1. magnesium- and zirconium-codoped wurtzite AlN, with 8.33% and 8.33% of cation sites occupied, respectively, (0001) film at -1% biaxial strain, one quasi-random Al40Mg4Zr4N48 cell: PBEsol (remark: not checked against measurements) basal-plane static dielectric constant at fixed strain 9.02, static k value along c at fixed strain 11.61
2. NiSi(111) slab, Ni/Si-terminated, with adsorbed atomic Cl: optB88-vdW//rev-vdW-DF2 (remark: the same calculation in rev-vdW-DF2 missed its lab check) Ead (negative = bound) -3.82 eV, formation energy (reference species: HCl(g), H2(g)) -1.62 eV